Simulation summary

| Crystal | Symmetry | Case | Method | Directionally averaged tensile surface stress [N/m] |
|---|---|---|---|---|
| Sc3AgZn2 | P4/mmm | (100) surface, ending in half a plane of AgZn2 over 3 Sc | DFT-r2SCAN | 1.2 |
| La$_{2}$Rh$_{3}$Ir | R$\bar{3}$m, no. 166 | (01$\bar{1}$2) face, terminated by a half layer of Rh over La | DFT-r2SCAN | 2.4 |
| lithium metatantalate | Pnma, no. 62 | (0 1 1) face, terminated by a half layer of O over a half layer of Li, a half layer of O and TaO | DFT-r2SCAN | -2.9 |
| Ba$_{2}$PtZn$_{2}$ | C2/m, no. 12 | (0 0 1) face, terminated by Ba over Zn | DFT-r2SCAN | -0.1 |
| La$_{4}$Co$_{3}$MnO$_{12}$ | P$\bar{1}$, no. 2 | (1 $\bar{1}$ 2) face, terminated by 4 O over O | DFT-r2SCAN | 0.4 |
| TiNiGe | Pnma | (210) surface, ending in Ge over Ti | DFT-r2SCAN | 1.9 |
| Zr$_{8}$ON$_{2}$ | C2/m, no. 12 | (1 0 0) face, terminated by a half layer of O over Zr$_{3}$N | DFT-r2SCAN | 1.3 |
| CaAg | Cmcm | (001) surface, ending in CaAg over CaAg | DFT-r2SCAN | 0.5 |
| Cu$_{2}$ZrF$_{8}$ | I222, no. 23 | (0 0 1) face, terminated by 2 F over Cu and 2 F | DFT-r2SCAN | 0.0 |
| YbRhSn | P-62m | (10-10) surface, ending in Yb over Rh | DFT-r2SCAN | 0.9 |
| Co$_{4}$Pt | I4/m, no. 87 | (1 2 1) face, terminated by Co$_{4}$Pt over Co$_{4}$Pt | DFT-r2SCAN | 2.5 |
| copper disulphide | Pnnm, no. 58 | (1 0 1) face, terminated by S over Cu | DFT-r2SCAN | 2.2 |
| CaAg2IrF8 | P2/m | (10-1) surface, ending in 2 F over F | DFT-r2SCAN | 0.6 |
| Mg8Ir2Au | C2/m | (112) surface, ending in Mg over Mg6Ir2Au | DFT-r2SCAN | 0.7 |
| LaAu2Si2 | I4/mmm | (001) surface, ending in half a plane of Au over Si | DFT-r2SCAN | -0.1 |
| FeC6H2O4N2·2H2O | P-1 | (010) surface, ending in H over O, H and O | r2SCAN+rVV10 | 0.0 |
| L12 Ni$_{3}$Pd | Pm$\bar{3}$m, no. 221 | (1 1 1) face, terminated by Ni$_{3}$Pd over Ni$_{3}$Pd | DFT-r2SCAN | 1.6 |
| KCdZn$_{2}$(BO$_{3}$)$_{2}$F | P$\bar{3}$1c, no. 163 | (0001) face, terminated by a half layer of KF over Zn | DFT-r2SCAN | 0.1 |
| Co$_{2}$Ni$_{7}$ | P$\bar{3}$1m, no. 162 | (0001) face, terminated by 3 Ni over Co$_{2}$Ni | DFT-r2SCAN | 2.4 |
| YbCuW$_{2}$O$_{8}$ | P2/c, no. 13 | (0 0 1) face, terminated by a half layer of YbCu over O | DFT-r2SCAN | -1.0 |
| SrCu$_{2}$Ga$_{5}$ | Immm, no. 71 | (1 0 0) face, terminated by SrCu$_{2}$Ga$_{5}$ over SrCu$_{2}$Ga$_{5}$ | DFT-r2SCAN | 1.9 |
| 9R copper | - | (10$\bar{1}$1) face, terminated by Cu over Cu and Cu | DFT-r2SCAN | 1.3 |
| Bi$_{5}$Ir$_{2}$O$_{12}$ | C2/m, no. 12 | (1 0 $\bar{1}$) face, terminated by 2 O over Bi | DFT-r2SCAN | 0.4 |
| Zn$_{3}$BeS$_{4}$ | P$\bar{4}$3m, no. 215 | (1 0 0) face, terminated by a half layer of Zn over 2 S | DFT-r2SCAN | -0.4 |